Formula & Symmetry & Method & Ge 4s orbital occupancy per atom & Occupied Ge 4s band center relative to the valence band maximum [eV] & Ge 4p orbital occupancy per atom & Occupied Ge 4p band center relative to the valence band maximum [eV] & B 2p orbital occupancy per atom & Occupied B 2p band center relative to the valence band maximum [eV] \\
\hline
Fr2GeB4O9 & C2 & r2SCAN & 0.6 & -8.46 & 1.0 & -5.05 & 1.1 & -5.08 \\